Within HSE06 hybrid DFT, SrAg2SiSe4 (I222) is found to have a calculated min. direct gap of 1.56 eV, a calculated fundamental gap including spin–orbit effects of 1.01 eV, a ρ_calc of 5.29 g/cm^3 and a decomposition energy (negative if stable) of -6 meV/atom.
Ga15WSe40 (P1, #1) was studied in HISS, where its calculated bandgap energy E_g from HISS equals 1.70 eV.